Task: estimate the DFT (PBEsol) result for PbSe2 (lead diselenide) (Pa-3) (lattice parameters set to PbS2 values).
Answer: average nearest-neighbour interatomic distance 2.539 Å and average distance from the Se site to its first coordination shell 2.352 Å

Q: What does r2SCAN meta-GGA give for BaIO6Rh (P312) (+4.5% shear, axes [11-20] and [0001])?
A: The average nearest-neighbour interatomic distance is 2.005 Å, the shortest center-to-vertex distance in the I coordination polyhedron is 1.911 Å and the first-shell I bond distance (max.) is 1.915 Å.

Q: What does HSE06 hybrid DFT give for BiO5V (C2/c) (lattice parameters set to VSbO5 values)?
A: The average nearest-neighbour interatomic distance is 1.776 Å and the mean bond length between the Bi site and its 6 nearest neighbours is 2.059 Å.

Task: estimate the r2SCAN+D3(BJ) result for ordered W0.25Mo0.75S2 (P-6m2) (+2.25% shear, axes [1-100] and [0001]).
Answer: average nearest-neighbour interatomic distance 2.400 Å, shortest center-to-vertex distance in the S coordination polyhedron 2.399 Å and first-shell S bond distance (max.) 2.406 Å

Q: What does DFT (PBEsol) give for SnP3 (Pmm2) (on the lattice of SnAs3)?
A: The average nearest-neighbour interatomic distance is 2.543 Å and the average distance from the P site to its first coordination shell is 2.770 Å.

Q: What does r2SCAN meta-GGA give for tetragonal hafnium dioxide (+2% uniaxial deformation along [110], cell otherwise fixed)?
A: The average nearest-neighbour interatomic distance is 2.068 Å, the shortest center-to-vertex distance in the Hf coordination polyhedron is 2.068 Å and the first-shell Hf bond distance (max.) is 2.068 Å.

Task: estimate the DFT (PBEsol) result for C3Ge2Si5 (I-4m2) (+1.6% biaxial strain parallel to (001), zero out-of-plane strain).
Answer: average nearest-neighbour interatomic distance 2.068 Å, shortest center-to-vertex distance in the C coordination polyhedron 1.964 Å and first-shell C bond distance (max.) 1.976 Å

Q: What does r2SCAN meta-GGA give for PbS4Sr2 (P21/m) (lattice parameters set to Sr2GeS4 values)?
A: The average nearest-neighbour interatomic distance is 2.589 Å and the mean bond length between the Pb site and its 4 nearest neighbours is 2.445 Å.

Q: What does r2SCAN meta-GGA give for tetragonal perovskite lead titanium oxide (+2.25% shear, axes [001] and [100])?
A: The average nearest-neighbour interatomic distance is 1.975 Å, the shortest center-to-vertex distance in the Pb coordination polyhedron is 2.463 Å and the first-shell Pb bond distance (max.) is 2.857 Å.

Q: What does r2SCAN meta-GGA give for AlCo4Nb (F-43m) (+1.5% uniaxial deformation along [001], cell otherwise fixed)?
A: The average nearest-neighbour interatomic distance is 2.443 Å, the shortest center-to-vertex distance in the Co coordination polyhedron is 2.299 Å and the first-shell Co bond distance (max.) is 2.366 Å.

Q: What does DFT (PBEsol) give for LaTi3 (Cmmm) (on the lattice of LaSc3)?
A: The average nearest-neighbour interatomic distance is 3.287 Å and the mean bond length between the Ti site and its 12 nearest neighbours is 3.308 Å.

Q: What does DFT (PBEsol) give for MgHgSeTe (Cm) (on the lattice of MnHgSeTe)?
A: The average nearest-neighbour interatomic distance is 2.620 Å and the mean bond length between the Mg site and its 4 nearest neighbours is 2.630 Å.

Task: estimate the r2SCAN+D3(BJ) result for HfPtS4 (P-3m1) (lattice parameters set to HfZrS4 values).
Answer: average nearest-neighbour interatomic distance 2.479 Å and mean bond length between the Pt site and its 6 nearest neighbours 2.414 Å

Q: What does r2SCAN meta-GGA give for matlockite-type BaClF (P4/nmm) (+1.2% shear, axes [001] and [110])?
A: The average nearest-neighbour interatomic distance is 2.840 Å, the shortest center-to-vertex distance in the Cl coordination polyhedron is 3.226 Å and the first-shell Cl bond distance (max.) is 3.369 Å.

Task: estimate the r2SCAN meta-GGA result for antiperovskite Co3InN (lattice parameters set to Co3PdN values).
Answer: average nearest-neighbour interatomic distance 2.052 Å and mean bond length between the In site and its 12 nearest neighbours 2.680 Å

Q: What does r2SCAN meta-GGA give for AcCsF4 (P4/mmm) (+3% uniaxial deformation along [001], cell otherwise fixed)?
A: The average nearest-neighbour interatomic distance is 2.628 Å, the shortest center-to-vertex distance in the F coordination polyhedron is 2.539 Å and the first-shell F bond distance (max.) is 3.073 Å.